Simulation summary

Crystal, Space group, System, Method, Remark, Result, lab value
TaSbO5, "Cmcm, No. 63", -, DFT-PBEsol, -, calculated band gap 0.60 eV, -
BaPbTi2O6, "P4/mmm, No. 123", -, WC, -, calculated smallest direct gap 1.929 eV, -
ordered AlP0.5Sb0.5, "P-4m2, No. 115", strained +3.6% in shear between [110] and [001], r2SCAN+D3(BJ), -, energy relative to the unstrained cell 5.045 meV/atom; shear stress 1.852 GPa, -
TiPt4Al, "F-43m, No. 216", -, MACE-MPA-0 (machine-learned potential), without LO-TO splitting, highest zone-center phonon 278 cm⁻¹, -
MgCdNF, P3m1, +3% biaxial strain in the (0001) plane, DFT-PBEsol, -, volume 15.6 Å³ per atom, -
CdI2-type HfS2, -, "-1.5% biaxial strain in (0001), no Poisson relaxation", GW (G0W0 from PBE), -, calculated band gap 1.64 eV, HfS2 (P-3m1): band gap 1.96 eV (n-type)
Bi2InSbTe6, -, ultrathin sheet, HSE06@PBE, doubtful, ionization energy 5.35 eV, -
ordered Ir2Ge0.5Si0.5, "P-6m2, No. 187", at 2.5 GPa, DFT-PBEsol, -, volume 13.8 Å³ per atom, -